Calculated properties

Be2NF in R-3m | DFT-r2SCAN | E_form -2.03 eV per atom
UTi4C2N3 in R-3m | DFT-r2SCAN | E_form -1.47 eV per atom
SrNdNiO4 in I4mm | DFT-PBE | E_form -2.30 eV per atom
ThU2Sb2As3 in P4/nmm | DFT-r2SCAN | E_form -1.01 eV per atom
MoN in I41md | DFT-r2SCAN | E_form -0.44 eV per atom [experiment: MoN (phase not stated): formation enthalpy = -17 kcal/mol]
LiPd2Zn in Fm-3m, spin polarisation off | DFT-r2SCAN | E_form -0.59 eV per atom
Rb2CuP3S9 in P21 | HSEsol | E_form -0.64 eV per atom
FeOsF6 in P-1 | r²SCAN+U | E_form -2.12 eV per atom
SrAlSiN3 in Cc | DFT-PBE | E_form -1.22 eV per atom
Li2HgPd2O4 in C2/m | DFT-r2SCAN | E_form -1.02 eV per atom
NiBi2 in C2/m | r²SCAN+rVV10 | E_form 0.04 eV per atom
tungsten dinitride (WN2) in P-3m1 | DFT-PBE | E_form 0.14 eV per atom
tin (Sn) in P6/mmm | r²SCAN+rVV10 | E_form 0.08 eV per atom [experiment: Sn (gray, Fd-3m): formation enthalpy = -2.1 kJ/mol (298 K, relative to white Sn)]
NdMg3 in R-3m | DFT-PBE | E_form -0.08 eV per atom
thallium(III) phosphate (TlPO4) in I-4 | r²SCAN+rVV10 | E_form -1.71 eV per atom
CsHgI2Br in P4/mbm, spin polarisation off | r²SCAN+rVV10 | E_form -0.99 eV per atom
Cs2AuI in R-3m | DFT-HSE06 | E_form -0.97 eV per atom
O1-nickel dioxide | DFT-r2SCAN | E_form -0.88 eV per atom
CuInSnS4 thiospinel in Imma | DFT-r2SCAN | E_form -0.60 eV per atom
MoNi3B4 in P63/m | DFT-PBE | E_form -0.32 eV per atom
K4MnSCl4 in P3m1 | r²SCAN+rVV10 | E_form -2.00 eV per atom
LiBeSb in P63mc | DFT-HSE06 | E_form -0.34 eV per atom
thallous fluoride (TlF) in Pbcm | DFT-HSE06 | E_form -1.75 eV per atom [experiment: formation enthalpy = -324.7 kJ/mol, or -1.683 eV/atom (298 K)]
K2Mo2Br5Cl3 in C2 | DFT-r2SCAN | E_form -1.33 eV per atom